Computed values

HSE06 predicts that Ti_Al–Ca_Al in 2H-AlN (charge -1, spin 1/2, about Cs symmetry, nucleus: Al with 4 N at 1.84 to 1.90 Å, 3.16 Å from the atom with the most spin, mean of 2 alike) has a quadrupole coupling eQVzz/h of ²⁷Al of -3.10 MHz, a field-gradient asymmetry η of 0.54, a net spin on the atom (in its Voronoi cell) of 0.002 electrons, a net s spin on the atom (in its PAW sphere) of 0.001 electrons and a net p spin on the atom (in its PAW sphere) of 0.001 electrons.